First-principles data

formula & symmetry & method & result \\
\hline
Be8Cd8Sn16SbP31 & P1 & r2SCANh & atomic volume 23 Å³/atom \\
orthorhombic TcNi2 & #71 & DFT-r2SCAN & total magnetic moment per atom 0.0 μB per atom \\